[PET-OMat-S (machine-learned potential)] W2IrNiCu2Al2 (P-4m2) (remark: doubtful: it relaxed to a cell whose proportions differ from the given one's by over 8%): shear modulus (Hill average) = 45.11 GPa, Young's modulus (Hill average) = 125.7 GPa, elastic constant C11 = 248.3 GPa, elastic constant C12 = 142.6 GPa, elastic constant C13 = 193.0 GPa, elastic constant C33 = 229.5 GPa